Computed values

Formula, Space group, Case, Functional, log D_tr (or upper bound) for Ag in the ideal lattice at T = 600 K [log₁₀ of cm²/s], "log₁₀ of the MD-simulated 600 K Ag ionic conductivity σ (defect-free lattice, DFT-corrected machine-learning potential, may be an upper limit) [S/cm]", Activation energy for Ag diffusion in the perfect crystal from MD with a DFT-corrected potential [eV]
K2Ag2Ca3Br10, No. 12, "element: Ag, temperature: 600, vacancies: 0", "PET-MAD corrected by r²SCAN+rVV10, by classical dynamics", -5.03, -0.78, 0.16